- Cd3ZnS4 [P-43m], -1% biaxial strain in the (001) plane: PET-OMat-S (machine-learned potential) (remark: without LO-TO splitting) highest-frequency Γ mode without LO–TO splitting 286 1/cm
- LiInAuSn [F-43m]: r2SCAN+rVV10 DOS within ~0.2 eV of EF 0.427 states/eV per atom
- ZrSiO4 [P21]: PW91 calculated minimum direct band gap 2.464 eV
- Pb2ZrSnO6 [P4/mmm]: DFT (PBEsol) ΔEf -2.01 eV per atom
- CdAlGaS4 [P2], +2% uniaxial strain along [100]: SevenNet-0 (machine-learned potential) average volume per atom 23.7 A^3/atom
- LaTiSi [I41md]: MACE-MPA-0 (machine-learned potential) (remark: without LO-TO splitting) highest-frequency Γ mode without LO–TO splitting 298 1/cm
- PbHfO2S [P4/mmm], at a pressure of 5 GPa: TASK calculated electronic band gap 2.32 eV
- TiO2 [P3121], +0.8% uniaxial strain along [1-100]: Buckingham (force field) strain energy Es 0.122 meV/atom, uniaxial tensile stress (negative in compression) 0.240 GPa
- CsRb [P4/mmm], ε_biax = -3.6% in the (001) plane: SevenNet-l3i5 (machine-learned potential) average volume per atom 103.6 A^3/atom
- TiSi [Cmmm]: DFT-LDA average volume per atom 13.8 A^3/atom
- Ta2O4S [C2/m]: SevenNet-0 (machine-learned potential) ΔEf -2.33 eV per atom
- MgHgZn2S4 [P3m1]: DFT (PBE) lattice parameter a 3.982 angstrom, c-axis length 13.11 angstrom, calculated density 4.462 g/cm3, average nearest-neighbour interatomic distance 2.404 angstrom, minimum distance from Hg to its nearest neighbors 2.545 angstrom, longest center-to-vertex distance in the Hg coordination polyhedron 2.562 angstrom
- WSe2, nanosheet, in the WS2 lattice: HSE03 ionization energy 5.26 eV
- GaAlN2 [P3m1]: B3LYP calculated minimum direct band gap 4.264 eV
- D0a NbNi3: DFT (PBE) DOS within ~0.2 eV of EF 0.643 states/eV per atom
- CoNi4Si10 [R-3m], uniaxial strain ∥ [0001]: -0.75%: r2SCAN meta-GGA lattice parameter a 3.793 angstrom, c-axis length 46.04 angstrom, calculated density 4.989 g/cm3, average nearest-neighbour interatomic distance 2.293 angstrom, minimum distance from Ni to its nearest neighbors 2.291 angstrom, longest center-to-vertex distance in the Ni coordination polyhedron 2.359 angstrom